With DFT-HSE06, we obtain for Bi on Si's site next to Sb on Si's site in diamond cubic Si (Fd-3m) (net spin 0 μB at charge +2 and 1 μB at charge +1) (remark: the pair isn't bound at some charges; such barriers missed their lab check, and real ones can be far lower) a Marcus barrier for electron capture in charge state +2 of 0.86 eV.